Calculations on the (100) surface of MgPtIn in I4mm (8.7 Å film) with hybrid DFT (HSE06) yield an electronic density of states near the Fermi level (within about 0.2 eV) of 0.278 states/eV per atom.

With r²SCAN+D3(BJ), we obtain for an atomically thin sheet of rhombohedral ordered GaSe0.5S0.5 in R3m (1-layer) an average electron effective mass of 0.46 m₀.

Calculations on Sb substituting for S (5-fold site) in SrSnS3 in Cmcm (1 in 18) with DFT (PBEsol) (remark: doubtful: it relaxed to a cell whose proportions differ from the given one's by over 8%) yield a total magnetic moment per cell of 0.662 Bohr magnetons and a highest spin moment of any atom of 0.182 Bohr magnetons.

Calculations on trigonal WTiN2 in P3m1 with DFT (r2SCAN) yield a cell volume per atom of 11.9 Å³ per atom.

Calculations on a Vac_In× center (site 2 of 3) in monoclinic In3PAs2 in P2_1 (24-atom host supercell, chemical potentials taken from the elemental phases) with DFT (PBEsol) yield a defect formation enthalpy ΔHf of 3.61 eV.

With hybrid DFT (HSE06), we obtain for a Pt_Ge center in A15 Cr3Ge (on 1 of 8 sublattice sites) a ΔE_sub of 0.82 eV.

With SOGGA, we obtain for a La_Nb center in rock-salt niobium(IV) carbide in Fm-3m (on 1 of 27 sublattice sites) (remark: doubtful: it includes the strain energy of another functional's geometry) a ΔE_sub of 4.05 eV.

Calculations on a tetragonal BeSiSb2(110) slab in I-42d (thickness t = 10.2 Å) with DFT (r2SCAN) yield a surface energy of 0.83 J/m².